r²SCAN run on Ti4ZnInO2 (P-6m2, No. 187), -2.4% (10-10) biaxial strain finished: mean density of states in a window of roughly ±0.2 eV centred on E_F = 0.631 states/eV per atom, strain energy = 13.15 meV per atom, mean biaxial stress (tension positive) = -6.701 GPa
HSE run on CuAl2 (Cmcm, No. 63), constrained to the RhAl2 lattice finished: mean density of states in a window of roughly ±0.2 eV centred on E_F = 0.305 states/eV per atom
LDA run on TaWMoSi6 (Fmm2, No. 42) finished: mean density of states in a window of roughly ±0.2 eV centred on E_F = 0.279 states/eV per atom
SOGGA run on Hf2InC MAX phase (P63/mmc, No. 194) finished: mean density of states in a window of roughly ±0.2 eV centred on E_F = 0.244 states/eV per atom
HSE run on B5N4Sb (Imm2), on the lattice of B5N4As finished: mean density of states in a window of roughly ±0.2 eV centred on E_F = 0.071 states/eV per atom
r²SCAN+SOC run on Ti4ZrN4 (I4/m, No. 87), -3% (001) biaxial strain (remark: doubtful: the average over energy may be far from the value at the Fermi level itself, and can even change the other way) finished: mean density of states in a window of roughly ±0.2 eV centred on E_F = 0.482 states/eV per atom
r²SCAN run on CsCl-type LaAg (Pm-3m) finished: mean density of states in a window of roughly ±0.2 eV centred on E_F = 0.853 states/eV per atom, ⟨v_F⟩ = 5.304 10⁵ m/s, Drude plasma energy ħω_p averaged over directions = 5.060 eV, direction-averaged resistivity scaling figure of merit (ρ_0λ) = 12.29 10⁻¹⁶ Ω m²
TPSS run on LaScAl2 (Fm-3m), on the lattice of LaScZn2 finished: mean density of states in a window of roughly ±0.2 eV centred on E_F = 0.403 states/eV per atom, ⟨v_F⟩ = 4.308 10⁵ m/s
r²SCAN run on Pt2CuAl6 (P-3m1) finished: mean density of states in a window of roughly ±0.2 eV centred on E_F = 0.329 states/eV per atom
HSE run on TaWTi2Si4 (Pmm2, No. 25) finished: mean density of states in a window of roughly ±0.2 eV centred on E_F = 0.328 states/eV per atom
HSE run on CsNaIn2Si2 (P4mm, No. 99) finished: mean density of states in a window of roughly ±0.2 eV centred on E_F = 0.126 states/eV per atom
r²SCAN+rVV10 run on Y2CuZnP2O2 (P-4m2, No. 115), constrained to the Y2CuZnAs2O2 lattice finished: mean density of states in a window of roughly ±0.2 eV centred on E_F = 0.198 states/eV per atom